| compound | system | theory | remark | result |
|---|---|---|---|---|
| Al(N(CH3)2)2(Me-amd) adsorbed on Al-terminated NiAl(100) | Me-amd: N,N'-dimethylacetamidinate | rev-vdW-DF2 | this method missed its lab check | adsorption energy E_ads (negative = bound) -4.03 eV; formation energy relative to Al(s), CH4(g), NH3(g) and H2(g) 2.68 eV |
| Si3H8 adsorbed on Ru/Si-terminated CsCl-type RuSi(110) precovered with 3.1 PF3 per nm² | surface cell area 0.97 nm² | RPBE//rev-vdW-DF2 | the same calculation in rev-vdW-DF2 missed its lab check on clean surfaces; an adsorbate has partly split; it may split as it lands | adsorption energy E_ads (negative = bound) -0.30 eV; coverage-induced change in adsorption energy from the clean surface (positive if weaker) 2.05 eV |
| atomically adsorbed chlorine on Br-covered Mo3Si(110) (Si-terminated, initial Br coverage 7.4 per nm²) | surface cell area 1.35 nm² | rev-vdW-DF2 | this method missed its lab check on clean surfaces | adsorption energy E_ads (negative = bound) -2.45 eV; coverage-induced change in adsorption energy from the clean surface (positive if weaker) 0.89 eV |
| N2 adsorbed on a (111) rhodium surface already carrying 1.9 ethylcyclopentadienyl ligands per square nanometer | surface cell area 1.57 nm² | r2SCAN+rVV10//rev-vdW-DF2 | the same calculation in rev-vdW-DF2 missed its lab check on clean surfaces; the slab's lower magnetic state isn't used | adsorption energy E_ads (negative = bound) -0.76 eV |